Calculated properties

At the r²SCAN+U (on a learned potential's structures, which DFT didn't relax again where its forces were small, with any size correction from that potential's own relaxations) level, Ni3Mn3V4O16 in R32 (ion: Cu, by: interstitial, directions: 1) shows a copper interstitial migration energy along the most favorable pathway of 2.39 eV.